With DFT-r2SCAN, we obtain for RbPrC₂O₆ in No. 15 a ΔEf of -2.28 eV per atom. With DFT-r2SCAN, we obtain for HfMnCo2 in Fm-3m a size of the spin moment per hafnium atom with spin-orbit interaction included of 0.31 Bohr magnetons, a size of the spin moment per manganese atom with spin-orbit interaction included of 3.49 Bohr magnetons, a size of the spin moment per cobalt atom with spin-orbit interaction included of 1.28 Bohr magnetons and a total spin magnetic moment with spin-orbit coupling of 5.15 μB per formula unit. With DFT-HSE06, we obtain for Cu₃HoBa₂O₆ in No. 123 (remark: 4f levels left out) a computed smallest direct band-gap energy Eg,dir of 3.04 eV. With r2SCAN+rVV10, we obtain for C₉H₁₈Cu₂N₇ in No. 2 a cell volume per atom of 9.1 Å³/atom.